Formula  Space group  Case  Theory  Remark  Isotropic ¹⁷O hyperfine coupling a [MHz]  Axial ¹⁷O hyperfine coupling b (A∥ = a + 2b) [MHz]  Quadrupole coupling eQVzz/h of ¹⁷O [MHz]  Net spin on the atom (in its Voronoi cell) [electrons]
sapphire (aluminum oxide)  -  Si_Al-Ca_Al pair, charge +1, spin 1/2, about C1 symmetry, nucleus: O with 3 Al at 1.86 to 1.94 Å, 1 O at 2.12 Å and 1 Ca at 2.13 Å, 2.12 Å from the atom with the most spin  DD-PBE0 on HSE06 geometries  -  -77.0  -72.1  -6.65  0.427
m-hafnia  -  Y_Hf-Mg_Hf pair, charge 0, spin 1/2, about C1 symmetry, nucleus: O with 3 Hf at 2.06 to 2.12 Å, 2.56 Å from the atom with the most spin  PBEsol on HSE06 geometries  -  -6.88  -11.1  -0.90  0.069
monoclinic ZrO2  P21/c  Ga on Zr's site next to interstitial F, charge -1, spin 1/2, about C1 symmetry, nucleus: O with 1 O at 2.07 Å and 3 Zr at 2.22 to 2.27 Å, part of the defect and with the most spin  PBEsol on HSE06 geometries  this charge is never the stable one  -35.7  -84.3  -7.41  0.543